Computed values

We ran r²SCAN on substitutional Nb on the Si site at the interstitial-type Frank partial dislocation in Si in #227 (Burgers vector 1/3⟨111⟩, line along ⟨110⟩, fault plane (111), core structure: 5/7 ring, with every atom fourfold, one defect per 15.4 Å of line) (remark: not checked against measurements) and found that its Fermi level above the bulk VBM at which the defect in the bulk changes between charge states +1 and 0 is 0.21 eV and its Fermi level above the bulk VBM at which the defect in the bulk changes between charge states 0 and -1 is 0.39 eV.

We ran r²SCAN on In-site Si at a perfect 60° dislocation with In core in InP in #216 (Burgers vector 1/2⟨110⟩, line along ⟨110⟩, glide plane (111), core structure: glide set, with a 5/7 ring and a single period, one defect per 16.7 Å of line) (remark: not checked against measurements; includes the potential of a charged line, which depends on the cell) and found that its Fermi level above the bulk VBM at which the defect at the core changes between charge states +1 and -1 is 0.85 eV.

We ran HSE06 on r2SCAN geometries on Cl_C at the Si core of the vacancy-type Frank partial in SiC in #186 (4H polytype, Burgers vector 1/4[0001], line along ⟨11-20⟩, fault plane (0001), lowest core structure found, one defect per 12.3 Å of line) (remark: not checked against measurements; an electronic state is unsure) and found that its Fermi level above the bulk VBM at which the defect in the bulk changes between charge states 0 and -1 is 2.86 eV.